Relaxed structures from a DFT study of these cases, among others:
- the reaction S(surface) + HF(g) + 1/2 H2(g) → F(surface) + H2S(g) on monolayer MoS2, after replacing 1.4 S per nm² by F
- the reaction S(surface) + 1/2 F2(g) → F(surface) + 1/2 S2(g) on monolayer MoS2, after replacing 1.4 S per nm² by F
- the removal of one surface atom as S(g) on monolayer MoS2
- the reaction S(surface) + HF(g) + 1/2 H2(g) → F(surface) + H2S(g) on monolayer MoS2, after replacing 2.9 S per nm² by F
- the reaction S(surface) + 1/2 F2(g) → F(surface) + 1/2 S2(g) on monolayer MoS2, after replacing 2.9 S per nm² by F
- the reaction S(surface) + HF(g) + 1/2 H2(g) → F(surface) + H2S(g) on monolayer MoS2, after replacing 5.7 S per nm² by F
- the reaction S(surface) + 1/2 F2(g) → F(surface) + 1/2 S2(g) on monolayer MoS2, after replacing 5.7 S per nm² by F
- the removal of one surface atom as MoF6(g) on monolayer MoS2, after replacing 5.7 S per nm² by F

They can include metastable forms and reference structures, such as a clean host or a free molecule. Learned potentials proposed many of the starting structures, and made any amorphous part.

The surface at one coverage (F2Mo16S30), relaxed in r2SCAN+rVV10 with the first 16 atoms held:
48
Lattice="12.6927 0 0 -6.3464 10.9922 0 0 0 23" pbc="T T F"
S 1.587 0.916 2
S 4.761 0.918 2.008
S 7.933 0.918 2.01
S 11.105 0.917 2.008
S -0.001 3.667 2.007
S 3.173 3.667 2.008
S 6.347 3.666 2.01
S 9.519 3.666 2.01
S -1.586 6.415 2.01
S 1.587 6.414 2.009
S 4.76 6.414 2.01
S 7.933 6.414 2.01
S -3.172 9.161 2.008
S 0.001 9.162 2.009
S 3.172 9.161 2.009
S 6.346 9.16 2.008
Mo -3.134 7.31 3.49
Mo -0.039 7.309 3.489
Mo 0.001 1.839 3.565
Mo 3.174 1.832 3.566
Mo 6.345 1.833 3.57
Mo 9.52 1.84 3.57
Mo -1.586 4.592 3.567
Mo 1.585 4.586 3.565
Mo 4.76 4.582 3.567
Mo 7.935 4.586 3.567
Mo 3.164 7.343 3.571
Mo 6.356 7.343 3.571
Mo -4.746 10.095 3.558
Mo -1.586 10.121 3.557
Mo 1.572 10.095 3.562
Mo 4.759 10.082 3.575
F -3.166 9.438 4.875
F -0.005 9.438 4.878
S 1.589 0.915 5.117
S 4.759 0.908 5.125
S 7.931 0.916 5.122
S 11.108 0.926 5.124
S -0.001 3.678 5.122
S 3.17 3.671 5.122
S 6.349 3.673 5.125
S 9.522 3.68 5.124
S 4.76 6.422 5.119
S -1.586 6.501 5.136
S 1.537 6.463 5.103
S 7.983 6.464 5.104
S 3.143 9.17 5.119
S 6.378 9.171 5.117

The surface at one coverage (F2Mo16S30, net moment 2 μB), relaxed in r2SCAN+rVV10 with the first 16 atoms held:
48
Lattice="12.6927 0 0 -6.3464 10.9922 0 0 0 23" pbc="T T F"
S 1.587 0.916 2
S 4.761 0.918 2.008
S 7.933 0.918 2.01
S 11.105 0.917 2.008
S -0.001 3.667 2.007
S 3.173 3.667 2.008
S 6.347 3.666 2.01
S 9.519 3.666 2.01
S -1.586 6.415 2.01
S 1.587 6.414 2.009
S 4.76 6.414 2.01
S 7.933 6.414 2.01
S -3.172 9.161 2.008
S 0.001 9.162 2.009
S 3.172 9.161 2.009
S 6.346 9.16 2.008
Mo 4.753 4.563 3.548
Mo 7.94 4.564 3.549
Mo 6.346 7.434 3.453
Mo 0.001 1.829 3.563
Mo 3.166 1.833 3.566
Mo 6.346 1.843 3.577
Mo 9.527 1.835 3.57
Mo -1.594 4.587 3.566
Mo 1.594 4.587 3.565
Mo -3.174 7.313 3.554
Mo 0 7.326 3.574
Mo 3.175 7.312 3.554
Mo -4.761 10.073 3.572
Mo -1.589 10.071 3.569
Mo 1.589 10.07 3.572
Mo 4.761 10.072 3.574
F 4.608 6.295 4.842
F 8.087 6.299 4.843
S 1.584 0.912 5.123
S 4.755 0.914 5.118
S 7.937 0.916 5.121
S 11.111 0.913 5.125
S 0 3.669 5.116
S 3.182 3.671 5.118
S 6.345 3.72 5.118
S 9.51 3.673 5.122
S -1.605 6.415 5.122
S 1.606 6.414 5.121
S -3.188 9.133 5.118
S 3.189 9.13 5.12
S 6.348 9.096 5.141
S -0.002 9.161 5.124

The surface at one coverage (F4Mo16S28), relaxed in r2SCAN+rVV10 with the first 16 atoms held:
48
Lattice="12.6927 0 0 -6.3464 10.9922 0 0 0 23" pbc="T T F"
S 1.587 0.916 2
S 4.761 0.918 2.008
S 7.933 0.918 2.01
S 11.105 0.917 2.008
S -0.001 3.667 2.007
S 3.173 3.667 2.008
S 6.347 3.666 2.01
S 9.519 3.666 2.01
S -1.586 6.415 2.01
S 1.587 6.414 2.009
S 4.76 6.414 2.01
S 7.933 6.414 2.01
S -3.172 9.161 2.008
S 0.001 9.162 2.009
S 3.172 9.161 2.009
S 6.346 9.16 2.008
Mo 1.658 4.481 3.542
Mo 4.786 4.634 3.468
Mo -3.17 7.312 3.547
Mo -0.047 7.321 3.491
Mo 6.352 7.317 3.546
Mo -0.015 1.843 3.55
Mo 3.139 1.848 3.577
Mo 6.328 1.843 3.578
Mo 9.524 1.843 3.575
Mo -1.628 4.591 3.553
Mo 7.935 4.571 3.551
Mo 3.202 7.3 3.557
Mo -4.77 10.06 3.566
Mo -1.591 10.082 3.576
Mo 1.589 10.063 3.574
Mo 4.753 10.067 3.58
F -0.137 3.599 4.839
F 7.933 6.367 4.804
F 1.927 6.05 4.887
F 2.683 3.413 5.02
S 1.555 0.915 5.105
S 4.733 0.946 5.126
S 7.927 0.915 5.12
S 11.116 0.929 5.119
S 6.281 3.704 5.106
S 9.509 3.681 5.133
S -1.555 6.388 5.122
S 4.765 6.373 5.121
S -3.184 9.124 5.109
S 0.014 9.101 5.107
S 3.152 9.114 5.123
S 6.347 9.12 5.117

The surface at one coverage (F8Mo16S24), relaxed in r2SCAN+rVV10 with the first 16 atoms held:
48
Lattice="12.6927 0 0 -6.3464 10.9922 0 0 0 23" pbc="T T F"
S 1.587 0.916 2
S 4.761 0.918 2.008
S 7.933 0.918 2.01
S 11.105 0.917 2.008
S -0.001 3.667 2.007
S 3.173 3.667 2.008
S 6.347 3.666 2.01
S 9.519 3.666 2.01
S -1.586 6.415 2.01
S 1.587 6.414 2.009
S 4.76 6.414 2.01
S 7.933 6.414 2.01
S -3.172 9.161 2.008
S 0.001 9.162 2.009
S 3.172 9.161 2.009
S 6.346 9.16 2.008
Mo 0.073 1.527 3.566
Mo 3.1 1.528 3.566
Mo 6.416 1.527 3.571
Mo 9.45 1.528 3.572
Mo -1.59 4.781 3.578
Mo 1.585 4.803 3.594
Mo 4.76 4.78 3.577
Mo 7.934 4.803 3.597
Mo -3.103 7.024 3.572
Mo -0.07 7.023 3.571
Mo 3.243 7.023 3.572
Mo 6.276 7.024 3.572
Mo -4.762 10.275 3.571
Mo -1.583 10.3 3.593
Mo 1.585 10.277 3.58
Mo 4.754 10.3 3.594
F 4.759 2.658 4.488
F 11.106 2.658 4.488
F 1.586 8.156 4.491
F 7.933 8.155 4.489
F 1.584 2.72 4.629
F 7.931 2.719 4.633
F -1.586 8.216 4.632
F 4.757 8.216 4.632
S -0.005 5.345 5.286
S 3.176 5.345 5.287
S 6.342 5.346 5.287
S 9.522 5.348 5.29
S -3.179 10.843 5.281
S 0.002 10.844 5.288
S 3.169 10.842 5.289
S 6.35 10.842 5.282

The surface at one coverage (F12Mo16S20, net moment 4 μB), relaxed in r2SCAN+rVV10 with the first 16 atoms held:
48
Lattice="12.6927 0 0 -6.3464 10.9922 0 0 0 23" pbc="T T F"
S 1.587 0.916 2
S 4.761 0.918 2.008
S 7.933 0.918 2.01
S 11.105 0.917 2.008
S -0.001 3.667 2.007
S 3.173 3.667 2.008
S 6.347 3.666 2.01
S 9.519 3.666 2.01
S -1.586 6.415 2.01
S 1.587 6.414 2.009
S 4.76 6.414 2.01
S 7.933 6.414 2.01
S -3.172 9.161 2.008
S 0.001 9.162 2.009
S 3.172 9.161 2.009
S 6.346 9.16 2.008
Mo 3.255 1.61 3.558
Mo 9.604 1.61 3.563
Mo -0.286 1.999 3.567
Mo 6.06 1.999 3.57
Mo -1.351 4.621 3.562
Mo 4.995 4.621 3.563
Mo 1.325 4.733 3.553
Mo 7.671 4.733 3.556
Mo 0.084 7.107 3.562
Mo 6.43 7.106 3.563
Mo -3.459 7.496 3.57
Mo 2.887 7.495 3.57
Mo -4.525 10.118 3.558
Mo 1.822 10.117 3.563
Mo -1.848 10.23 3.553
Mo 4.498 10.229 3.554
F -0.014 0.033 4.559
F 6.331 0.033 4.562
F 1.552 2.746 4.559
F 7.899 2.747 4.562
F -3.187 5.529 4.563
F 3.159 5.528 4.562
F -1.62 8.244 4.562
F 4.726 8.243 4.562
F 4.524 2.884 4.878
F 10.874 2.884 4.879
F 1.353 8.38 4.88
F 7.698 8.382 4.879
S 3.141 0.02 5.34
S 9.491 0.018 5.343
S -0.029 5.514 5.343
S 6.317 5.514 5.344

The surface at one coverage (F12Mo16S20, net moment 4 μB), relaxed in r2SCAN+rVV10 with the first 16 atoms held:
48
Lattice="12.6927 0 0 -6.3464 10.9922 0 0 0 23" pbc="T T F"
S 1.587 0.916 2
S 4.761 0.918 2.008
S 7.933 0.918 2.01
S 11.105 0.917 2.008
S -0.001 3.667 2.007
S 3.173 3.667 2.008
S 6.347 3.666 2.01
S 9.519 3.666 2.01
S -1.586 6.415 2.01
S 1.587 6.414 2.009
S 4.76 6.414 2.01
S 7.933 6.414 2.01
S -3.172 9.161 2.008
S 0.001 9.162 2.009
S 3.172 9.161 2.009
S 6.346 9.16 2.008
Mo 0.258 1.98 3.542
Mo 5.016 4.73 3.548
Mo -2.916 7.478 3.548
Mo 1.843 10.226 3.548
Mo 3.093 1.611 3.556
Mo 9.288 1.876 3.562
Mo 6.627 1.996 3.578
Mo 7.854 4.359 3.562
Mo 1.355 4.623 3.56
Mo -1.306 4.744 3.577
Mo -0.079 7.107 3.561
Mo 6.115 7.372 3.562
Mo 3.454 7.492 3.578
Mo 4.68 9.855 3.56
Mo -1.818 10.12 3.56
Mo -4.48 10.241 3.573
F 0.022 0.019 4.561
F 6.371 0.011 4.565
F -1.559 2.758 4.563
F 4.78 2.766 4.562
F -3.151 5.515 4.565
F 3.198 5.507 4.565
F -4.735 8.257 4.563
F 1.608 8.263 4.564
F 9.769 0.145 4.868
F 1.834 2.89 4.864
F 6.595 5.641 4.869
F -1.337 8.39 4.868
S 3.216 0.029 5.348
S 7.979 2.775 5.352
S 0.046 5.523 5.351
S 4.806 8.273 5.351

The surface at one coverage (F16Mo16S16), relaxed in r2SCAN+rVV10 with the first 16 atoms held:
48
Lattice="12.6927 0 0 -6.3464 10.9922 0 0 0 23" pbc="T T F"
S 1.587 0.916 2
S 4.761 0.918 2.008
S 7.933 0.918 2.01
S 11.105 0.917 2.008
S -0.001 3.667 2.007
S 3.173 3.667 2.008
S 6.347 3.666 2.01
S 9.519 3.666 2.01
S -1.586 6.415 2.01
S 1.587 6.414 2.009
S 4.76 6.414 2.01
S 7.933 6.414 2.01
S -3.172 9.161 2.008
S 0.001 9.162 2.009
S 3.172 9.161 2.009
S 6.346 9.16 2.008
Mo 9.454 0.211 3.521
Mo 3.118 0.264 3.524
Mo 1.734 2.585 3.515
Mo 8.135 2.573 3.53
Mo 10.936 2.552 3.543
Mo 4.503 2.7 3.543
Mo 6.28 5.708 3.521
Mo -0.052 5.76 3.529
Mo 7.762 8.049 3.544
Mo -1.437 8.084 3.521
Mo 4.961 8.069 3.53
Mo 1.33 8.196 3.545
Mo 0.067 0.294 3.558
Mo 3.459 5.406 3.563
Mo -3.109 5.791 3.564
Mo 0.286 10.902 3.564
F 1.638 4.585 4.536
F 7.964 4.624 4.539
F -1.536 10.085 4.537
F 4.793 10.121 4.537
F 6.297 1.836 4.653
F -1.608 4.538 4.653
F 3.124 7.332 4.653
F -4.781 10.035 4.651
F 0.009 2.081 4.872
F 4.978 4.462 4.876
F -3.166 7.58 4.876
F 1.806 9.959 4.876
F 3.108 1.818 5.081
F 9.479 1.787 5.085
F -0.061 7.316 5.085
F 6.304 7.285 5.085
